DFT results

HSE06 (on a learned potential's structures, which DFT didn't relax again where its forces were small, with any size correction from that potential's own relaxations, and in HSE06's lattice) predicts that GeSiO4 (I-4) has a lowest barrier to long-range interstitial Cu migration with the HSE06 hybrid functional of 0.193 eV.

rev-vdW-DF2 gives Nb(NS₂)₈(AsF₆)₇F₆ (C2/m) a ρ_calc of 2.79 g/cm^3 and a decomposition energy ΔE_d (compound minus competing phases) of 65 meV per atom.

r2SCAN gives Sr₃Zn₄Ge₄ (Immm) an incompressibility of 57 GPa.

r2SCAN gives Sr₃(BO₃)P (P6₃/mmc) a ρ_calc of 3.83 g/cm^3 and an atomisation energy per atom of 5.51 eV per atom.

a fit to the RPA's screening (on r2SCAN's bands) gives LiSb₃O₈ (P2₁/c) an inverse range of the dielectric screening of 1.42 Å⁻¹.

RPBE gives Nb₂ReB₂(201) (P4/mbm) a RPBE ΔE_ads(*O) of -1.69 eV.

r2SCAN predicts that Ca2Ru2O7 (Fd-3m) has a ρ_calc of 4.94 g/cm^3, a decomposition energy ΔE_d (compound minus competing phases) of 9 meV per atom and an atomisation energy per atom of 5.31 eV per atom.

r2SCAN predicts that AgCuI₂ (I4̄2d) has a V/N of 31.1 Å3/atom.

HSE06 predicts that Sr2La2O5 (Cmce) has a V/N of 15.9 Å3/atom.

PBEsol gives Nb₂GaC MAX phase (P6₃/mmc) a magnetic moment of 0.00 Bohr magnetons per atom.

band alignment (HSE06, as a correction to r2SCAN) gives Zr₃SiO₈(001) (I4̄2m) (remark: about 0.4 eV more on a face of like energy) a conduction-band discontinuity ΔE_C with respect to GaAs (HSE06 hybrid functional) of 0.90 eV and a lower of the electron and hole barriers from GaAs (HSE06, most stable facet) of 0.90 eV.

r2SCAN+rVV10 predicts that Sc₂NiAl₄Si₂ (I4/mmm) has a shear modulus μ of 70 GPa and a Young modulus of 173 GPa.

r2SCAN+rVV10 predicts that La₂Te₂S(001) (Cmc2₁) has an E_surf of 0.63 J m-2.

r2SCAN+rVV10 gives Sr₂TaN₃ (C2/c) a particle elongation (Gibbs–Wulff construction) of 1.175, a particle flatness (Wulff model) of 1.2, a fraction of the Wulff shape covered by the predominant {hkl} family of 37 %, an area-weighted mean surface energy from the Wulff construction of 1.15 J m-2, a nanoparticle formation energy (size 5 nm) of -1.228 eV per atom and an ECS sphericity of 0.87.

r2SCAN gives Th₄GeAs₃ (Pm3̄m) a shear modulus μ of 54 GPa and a Young modulus of 138 GPa.

r2SCAN predicts that Hf₄FeBi₂ (I4/mcm) has a surface energy of the most stable facet and termination of 0.48 J m-2 and a WF of the most easily formed facet in its most stable termination of 4.73 eV.

r2SCAN gives Mo3Rh4 (Immm) a ρ_calc of 11.52 g/cm^3, a decomposition energy ΔE_d (compound minus competing phases) of 44 meV per atom, an atomisation energy per atom of 5.70 eV per atom and a DOS at E_F of 0.77 per eV per atom.

r2SCAN, against HSE06's band edges gives a barium-for-yttrium substitution (BaY) in M'-YTaO₄ an acceptor level above the VBM of 0.91 eV, a deepest defect energy level (above the VBM or below the CBM, whichever is closer) of 0.91 eV, a peak emission energy E_em of the defect of 3.62 eV and a classical carrier capture barrier ΔE_b of 2.86 eV.

GW (G₀W₀@r2SCAN) predicts that Zn₂SiSe₄ (I4̄2m) (start: r²SCAN) has a calculated electronic band gap of 3.55 eV.

r2SCAN predicts that Chevrel-phase SmMo₆S₈ has an E_f of -1.08 eV per atom.

r2SCAN predicts that a dilute Sb impurity in Co₆Ge₂Si (Amm2) has an enthalpy of solution of Sb of 0.93 eV, an enthalpy of dissolution per Sb atom at saturation of 1.12 eV and a change in crystal volume on incorporating a single antimony impurity of 6.8 Å³.

HSEsol predicts that Sr₁₆V₇MoO₃₂ (C2/m) has an E_f of -2.95 eV per atom.

r2SCAN+D4 gives La₃N₂ (P3̄m1) (remark: the magnetic order is undecided) a maximum atomic magnetic moment μ_max of 0.06 μB, a magnetic polarization J of 0.07 T and an absolute DOS spin polarization at E_F of 16 %.

r2SCAN predicts that CdZn3Se4 (P-43m) has a ρ_calc of 5.36 g/cm^3, a decomposition energy ΔE_d (compound minus competing phases) of 14 meV per atom and an atomisation energy per atom of 2.76 eV per atom.